Simulation summary

| compound | system | theory | remark | result |
|---|---|---|---|---|
| gas-phase dissociative ionization e⁻ + Et2O → CH3CH2OCH2CH2⁺ (rearranged) + H + 2 e⁻ | parent molecule: diethyl ether | B2GP-PLYP-D3(BJ)//ωB97X-D3(BJ) | this method's mean absolute error is over its lab check's limit | thermochemical threshold at 0 K 10.00 eV |
| amorphous 1:1:4 indium-gallium-zinc oxide | O atom (neighbours Ga at 1.87 Å (which has 3 O), Zn at 1.98 Å (4 O), In at 2.28 Å (5 O), In at 2.57 Å (6 O); 2.77 Å from the defect) at an O vacancy holding two H (charge 0; as two H on metals; the missing O was bonded to 2 Ga and 1 Zn; nearest metals Zn at 1.9 Å, Ga at 1.9 Å, Ga at 2.1 Å, Ga at 3.0 Å and Ga at 3.1 Å) | HSE06 on r²SCAN geometries | such values missed their lab check; a learned potential made the glass; includes a lasting rearrangement of the glass | ¹⁷O C_Q 2.28 MHz; EFG asymmetry parameter η 0.77 |